| Formula | Space group | Theory | Remark | Energy of mixing from GeS and GeSe in the Amm2 structure [meV/atom] |
|---|---|---|---|---|
| orthorhombic Ge6Se5S | Imm2, #44 | LDA | doubtful: it includes the strain energy of another functional's geometry | 2.138 |
| orthorhombic Ge3Se2S | Amm2, #38 | HSE06 | doubtful: it includes the strain energy of another functional's geometry | 6.556 |